Calculated properties

the gas-phase dissociative ionization e⁻ + TiF2Cl2 → TiFCl2 + F⁺ + 2 e⁻ | CCSD(T)//ωB97X-D3(BJ) (remark: not checked against measurements; some of this molecule's thresholds have a large triples correction) | thermodynamic energy threshold E_thr at 0 K 22.93 eV